Calculated properties

CsCdTlP₂ [C2/m, no. 12] was studied in PET-MAD-S 1.6 (machine-learned potential), where its atomic volume equals 32.1 A^3/atom.
Sc₅Bi₄Te [Immm, no. 71] was studied in PBEsol, where its atomic volume equals 25.9 A^3/atom.
W₄GeC₂As [P-6m2, no. 187] was studied in PBEsol, where its atomic volume equals 13.2 A^3/atom.
Fe6In2SnSb [P-6m2] was studied in GAM, where its atomic volume equals 17.5 A^3/atom.